HSE06 ΔSCF on r2SCAN+rVV10 geometries gives an N atom (in a molecule with no bond to the surface; bonded to 3 C; accepting an H bond from O) of intact adsorbed NEt3 on (101) face of alpha-cristobalite SiO₂ carrying 4.9 hydroxyls per square nanometre as single silanols (adsorption density 0.61 nm⁻²) (remark: not checked against measurements) a core-level N 1s binding-energy shift (relative to N bonded to 3 C in gaseous NEt3) of 1.00 eV.